1. Ge(100)-2×1 surface saturated with H–Ge–Ge–OH dimers, all oriented the same way within a row, C atom (in CHO; bonded to H and O, and to O of the surface) of reacted CO (turned into CHO2 (with OH from the slab, on Ge)), coverage 0.78 per nm²: HSE06 ΔSCF on r2SCAN+rVV10 geometries (remark: not checked against measurements; other products may be lower; less sure, as electrons probably drifted into a level that the hole pulls down) C 1s core-electron binding energy shift (ΔCEBE) relative to C bound to O in an isolated CO molecule -3.39 eV
2. monoclinic zirconium dioxide, Ba_Zr defect, charge -1, spin 1/2, about C1 symmetry, nucleus: O with 1 O at 2.05 Å and 4 Zr at 2.14 to 2.74 Å, with the most spin: hybrid DFT (HSE06) (remark: this charge is never the stable one) p-projected spin magnetization within the atom's PAW sphere 0.447 electrons
3. atomic N on AlN(0001) with a 3:1 mix of OH and H2O on the top-layer Al atoms, coverage 1.00 per nm²: r2SCAN+rVV10 (remark: the slab has an unscreened polarization field; the surface is metastable, as it has a lower form; at best metastable, as a reacted form is lower in r2SCAN+rVV10) net Bader charge of the adsorbate -0.01 e, adsorbate-induced shift of the vacuum level 0.03 eV, absolute Hirshfeld spin moment of the adsorbate 2.93 μB
4. (110)-oriented SrTiO3/CaTiO3 perovskite superlattice, 2 and 2 cation planes in turn, stress-free, space group P-1, pseudocubic axes a ≤ b, single domain at 0 K and fixed strain: DFT-PBEsol (remark: the same calculation in r2SCAN+rVV10 missed its lab check; a very soft mode makes the permittivity uncertain normal to the layers; functionals disagree over twofold along one direction; omits the quantum motion that keeps real SrTiO3 non-polar) static relative permittivity εr (lowest principal value) 181, intermediate principal static relative permittivity 840, ε_static (largest eigenvalue) 2150
5. substitutional F_O in an a-HfO2/a-SiO2 stack between TiN(001) electrodes with an O excess of 1.7 nm⁻², 5.4 Å from the electrode's outer plane at interface 1 (with the amorphous HfO2), in the amorphous HfO2, at a site bonded to 4 Hf, 8.6×10¹³ per cm²: DFT (r2SCAN) (remark: one site in one model; includes another atom's leaving its site) stable charge state for EF at the electrode Fermi level 1 e, number of electrons the electrode gains from the defect, from Bader analysis 0.51, QTAIM atomic charge of F -0.82 e, distance from the F atom to its nearest bonded neighbour, Hf 2.230 Å
6. amorphous InGaZnO4 with 6.9 OH groups/nm², N atom (bonded to 2 C and In, and to Ga of the surface; one of 2 alike) of intact adsorbed In(NMe2)3, coverage 0.86 per nm²: HSE06 ΔSCF on r2SCAN+rVV10 geometries (remark: not checked against measurements; one small patch, and a learned potential made the glass; the surface is metastable, as it has a lower form) core-level N 1s binding-energy shift (relative to N bonded to 2 C and In in gaseous In(NMe2)3) 0.75 eV
7. Ca-doped wurtzite ZnO with Ca on 8.33% of cation sites, (0001) film at +3% biaxial strain, one quasi-random Zn44Ca4O48 cell, uniform polarization reversal through the layered hexagonal structure: r2SCAN+rVV10 mean distance moved by the anions relative to the cations 0.967 Å, effective anion charge averaged over the switching path -2.10 e
8. aqueous cleavage of the Si-H bond of SiH(NH2)2-H (a cluster model of hydrogen-rich nitride or polysilazane) by HF, 3 further explicit waters, etchant at 1 mol/L, associative path: LC-ωPBE-D3(BJ)/SMD//B3LYP-D4 (remark: this method missed its lab check; the change with temperature is unreliable; probably overstates the barrier, as another protonated group would leave first) log₁₀(k_TST/s⁻¹) per bond (80 °C, [etchant] = 1 M) -0.1
9. silicon nitride Si-N scission by HF2⁻ with NH4⁺ (aqueous, cluster model Si(NH2)(OH)2-NHSiH3), 3 further explicit waters, etchant at 1 mol/L, its parts already together, associative path: ωB97M-V/SMD//B3LYP-D4 (remark: this method missed its lab check; probably overstates the barrier, as another protonated group would leave first; ωB97M-V's Si-N barriers are far below those from measured etch rates) gas-phase electronic contribution to the activation free energy at 25 °C 89.0 kJ mol⁻¹, continuum solvation component of the Gibbs free energy barrier at 25 °C -29.6 kJ mol⁻¹, vibrational zero-point term in the activation Gibbs energy at T = 25 °C -9.2 kJ mol⁻¹, thermal contribution to the activation enthalpy (excluding zero-point energy) at 25 °C -2.6 kJ mol⁻¹, entropic contribution (−TΔS‡) to the Gibbs free energy of activation at 25 °C 4.7 kJ mol⁻¹
10. unmodified nickel (111), ordered monolayer of the sulfonic acid C6H6O3S (R-SO3H → RSO3* + ½ H2, R = phenyl), 3.21 molecules per nm², 1 per cell: BEEF-vdW on rev-vdW-DF2 geometries (remark: not checked against measurements) per-molecule reaction energy ΔEr (from the uncoated surface and gaseous reactant, ΔEr < 0 favorable) -0.98 eV, φ (uncoated substrate) 5.28 eV
11. gallium zinc oxide (amorphous, 1 Ga per 5 Zn), 60 Zn atoms, defect-free, quenched sample 5: DFT (r2SCAN) (remark: such values missed their lab check; a learned potential made the glass) average absolute nuclear quadrupole coupling constant C_Q of ⁶⁷Zn across all sites 23.2 MHz, mean abs(C_Q) of ⁶⁷Zn (52 sites, Zn–O CN = 4) 22.8 MHz, mean abs(C_Q) of ⁶⁷Zn (6 sites, Zn–O CN = 5) 18.7 MHz
12. TaB2 (tantalum diboride) (space group P6/mmm), C bound to the B vacancy, C next to 3 B: DFT (r2SCAN) (remark: the real crystal is probably full of vacancies, unlike this ideal one; rough, from a coarse k-mesh) relaxation volume 0.6 Å^3
13. the reaction Ir(C2H4)2(Cp)* → Ir(C2H4)2* + (Cp)* on Ir(111) precovered with 5.6 NH per nm², 1.61 nm² cell: RPBE//rev-vdW-DF2 (remark: counts from the reactant's rearranged layer; the search may have missed a lower arrangement of the layer; a lower path, on which other bonds change too, may exist; the saddle is mainly another motion than the bond's breaking) transition-state energy relative to the gas-phase reactant 2.63 eV
14. Ru(Me-amd)2(CO)2 adsorbed on Ru(10-15) precovered with 5.9 NH per nm², 1.69 nm² cell, Me-amd: N,N'-dimethylacetamidinate: r2SCAN+rVV10//rev-vdW-DF2 (remark: the same calculation in rev-vdW-DF2 missed its lab check on clean surfaces; the layer rearranges into a higher form than its reference, and a lower one may exist; the search may have missed a lower arrangement of the layer) adsorption energy E_ads (negative = bound) -3.60 eV
15. the reaction Ni(CH2CHCH2)(Cp)* → Ni(cyclo[CCHCHCHCH])(CH2CHCH2)* + H* on Ni/Si-terminated NiSi(111) precovered with 2.6 H per nm², 1.16 nm² cell: harmonic transition-state theory on optB88-vdW//rev-vdW-DF2 (remark: the same calculation in rev-vdW-DF2 missed its lab check on clean surfaces' barriers; the layer rearranges into a higher form than its reference, and a lower one may exist; any barrier to entering the layer is left out; may be too fast, as any rise to the separated fragments isn't counted) log10 of the reactive sticking probability at 300 °C, assuming no blocking by the layer -0.9
16. indium gallium oxide (amorphous, 1 In per 5 Ga), O atom (neighbours Ga at 1.85 Å (which has 4 O), Ga at 1.90 Å (4 O), Ga at 1.92 Å (5 O); 3.09 Å from the defect) at an O vacancy holding one H (charge -1; as H on metal; the missing O was bonded to 3 Ga; nearest metals Ga at 1.8 Å, Ga at 1.8 Å, Ga at 2.6 Å, Ga at 3.4 Å and Ga at 3.5 Å): DFT (r2SCAN) (remark: not checked against measurements; a learned potential made the glass; metals trap two of the electrons, and in HSE06 such forms are almost never as stable as charge +1; includes a lasting rearrangement of the glass; without the cell's charged background, about 0.2 eV higher per unit of positive charge; with the core hole its sign may differ) initial-state O 1s core-level binding energy shift relative to the O average in the defect-free film -0.20 eV, initial-state chemical shift of the O 1s XPS binding energy from the same atom's defect-free value -0.75 eV
17. first intermediate in the aqueous cleavage of the Si-Si bond of Si(NH2)3-SiH3 (a cluster model of silicon-rich nitride) by OH⁻, 3 further explicit waters, etchant at 1 mol/L, associative path; at this point: adduct: B3LYP-D4/C-PCM Si-Si bond distance (bond to the leaving group) 2.536 Å, interatomic distance between Si and O in the new bond 1.804 Å, ∠(new bond, bond to LG) 176 deg
18. C (space group Fd-3m), Ge on C's site next to interstitial C, charge -1, spin 1/2, about Cs symmetry, nucleus: C with 3 C at 1.33 to 1.40 Å, part of the defect and with the most spin: hybrid DFT (HSE06) A_iso(¹³C) 79.1 MHz, ¹³C anisotropic hyperfine parameter b (A∥ = a + 2b) 78.2 MHz, N↑ − N↓ in the atom's Voronoi cell 0.659 electrons, PAW-sphere s spin population of the atom 0.025 electrons, p-projected spin magnetization within the atom's PAW sphere 0.422 electrons
19. monoclinic hafnia (space group P2_1/c), Lu_Hf–V_O complex, in its lowest form at each charge: hybrid DFT (HSE06) (remark: the supercell may bias an open shell's anisotropy; its two charges lie on unlike sites or axes; not checked against measurements) Fermi level above EV at which the stable charge state changes between 0 and -1, for a hydrostatic volume change of -1.5% 4.547 eV, Fermi level above EV at which the stable charge state changes between 0 and -1, for a hydrostatic volume change of +1.5% 4.501 eV, Fermi level above EV at which the stable charge state changes between 0 and -1, with -2% biaxial strain in the (001) plane 4.695 eV, Fermi level above EV at which the stable charge state changes between 0 and -1, with +2% biaxial strain in the (001) plane 4.391 eV, Fermi level above EV at which the stable charge state changes between 0 and -1, at -1% strain under uniaxial stress along [100] 4.565 eV, Fermi level above EV at which the stable charge state changes between 0 and -1, at +1% strain under uniaxial stress along [100] 4.480 eV
20. SiO2(101) (α-cristobalite, 4.9 single silanols/nm²), band of the Hf-O stretch of OH bonded to Hf (mixed with the motion of the slab's own bonds; the highest in wavenumber of 3 such; one mode per cell) at the reacting site before the step Hf-O-H* + TiCl4 → Hf-O-TiCl3* + HCl (earlier: HfCl4 binds at O-H and loses Cl as HCl, then H2O replaces the grafted group's Cl with OH, releasing HCl (three times)), 1.6 nm² cell: r2SCAN+rVV10 (remark: not checked against measurements; less sure, as it couples to atoms that were held) surface-normal component of the infrared intensity per cell 77 km/mol
21. polar orthorhombic (Pca21) ZrO2 with La on 6.25% of the cation sites and Cl on 3.12% of the anion sites, stress-free, one quasi-random Zr30La2O62Cl2 cell, single domain, axis 1 the long one and 3 along the polarization as counted from fluorite: DFT (LDA) (remark: not checked against measurements) piezoelectric stress coefficient e33 -2.05 C/m2, piezoelectric stress coefficient e31 -1.33 C/m2, piezoelectric stress coefficient e32 -1.78 C/m2, piezoelectric stress coefficient e15 -0.18 C/m2, piezoelectric stress coefficient e24 0.68 C/m2
22. Mo(110)-(2×1)-O (θ = 1/2, 3-fold hollow sites), surface O atom (bonded to 3 Mo, and to W of the adsorbate; level with the adsorbate-free surface's top heavy atom; one of 2 alike) beside reacted WCl5 (split into Cl4W (on Mo and O) and Cl (on Mo)), coverage 0.89 per nm²: r2SCAN ΔSCF on r2SCAN+rVV10 geometries (remark: its lab check passed, but had no case like this; other products may be lower) EB(O 1s) (EF = 0, calibrated to one experimental line) 530.83 eV
23. Si-O bond breaking by HF2⁻(aq) in SiO2 modeled as a Si(OSiH3)F2-OSiH3 cluster, no further explicit waters, etchant at 1 mol/L, an alternative to the lowest path found, associative path: r2SCAN-D4/SMD//B3LYP-D4 (remark: this method missed its lab check; rough, as a constrained structure stands in for a saddle; with so few waters the barrier may be far off) Gibbs energy of activation at 25 °C taken as the largest increase from the reactants or any preceding minimum 63.0 kJ mol⁻¹
24. bare (10-10) surface of GaN, ordered monolayer of the phosphonic acid C11H25O3P (R-PO(OH)2 → RPO3H* + H*, R = undecyl, H* on a surface anion), 4.06 molecules per nm², 2 per cell: BEEF-vdW on rev-vdW-DF2 geometries (remark: this kind of calculation missed its lab check; such changes were mostly too negative; protons moved, so the layer isn't quite the equation's product) WF shift vs. uncoated substrate (flat-band vacuum-level step) 0.67 eV